When the recoil ejection of MoO from the surface of monolayer MoS2 containing O_S substitutional defects at 2.9 nm⁻² (one trajectory at a recoil energy of 19.29 eV, collective outward-normal kick to MoO including bridging ligands, 4 Mo-S, 1 Mo-O and 2 O-Mo surface bonds, Mo 1.66 Å below the highest atom, 1.40 nm² cell, 0 K, departing species defined as the kicked atoms and any ligands hanging on them, excluding any that split off) is calculated with r2SCAN molecular dynamics, the peak retarding force on the leaving fragment is 12.25 eV/Å and the height of the departing fragment above its starting position at the greatest restoring force is 0.69 angstrom.
When the recoil ejection of Br from the surface of clean Al(111) surface after addition of 3.6 Br/nm² (kick along the outward normal to the Br atom, which has 1 Br-Al bond to the surface and is outermost, 0.83 nm² cell at 0 K, one trajectory after a recoil of 3.5 eV, the departing fragment being the kicked atoms with any ligands that hung on them, less any that have broken away) is calculated with r2SCAN molecular dynamics, the peak retarding force on the leaving fragment is 2.07 eV/Å and the height of the departing fragment above its starting position at the greatest restoring force is 1.83 angstrom.
When the recoil ejection of HfCl from the surface of (-111) surface of monoclinic HfO2, originally clean, then Cl-substituted (O replaced by 2 Cl, 0.8 per nm²) (Hf at z_top − 2.45 Å (z_top = highest atom), HfCl kicked as one unit along the outward normal with its shared ligands, bonded to the surface via 6 Hf-O and 1 Cl-Hf, A = 1.31 nm², T = 0 K, 19.76 eV recoil, single trajectory, fragment = kicked atoms + ligands that went with them − any that came off) is calculated with r2SCAN molecular dynamics, the peak retarding force on the leaving fragment is 6.37 eV/Å and the height of the departing fragment above its starting position at the greatest restoring force is 0.66 angstrom.